Computed values

PBEsol ΔSCF on r2SCAN+rVV10 geometries gives a surface Zr atom (bonded to 6 O, and to N of the adsorbate; 1.1 Å below the adsorbate-free surface's top heavy atom) beside intact adsorbed Zr(NMe2)4 on hydroxylated monoclinic ZrO₂(1̄11) surface (4.5 bridging OH/nm²) (coverage = 0.75/nm2) (remark: its lab check passed, but had no case like this; a bond of the surface opens; less sure for a transition metal in a compound) a core-level Zr 3d5/2 binding-energy shift (relative to the substrate's own line) of 0.21 eV.